substrate-free 1L 2H-MoTe$_2$ containing an intralayer Ni interstitial | r²SCAN+rVV10 (remark: not checked against measurements) | E$_{form}$ (neutral, fcc Ni reference): 0.88 eV
Ir substituting for Pt in free-standing monolayer 1T-PtS$_2$ | HSE (remark: a hybrid suits the metal reservoir poorly; a lower bound, as the guest's own compounds aren't counted; not checked against measurements) | neutral dopant formation energy in Pt-rich conditions with fcc Ir as the dopant reference: 0.74 eV | neutral dopant formation energy in S-rich conditions with fcc Ir as the dopant reference: -0.70 eV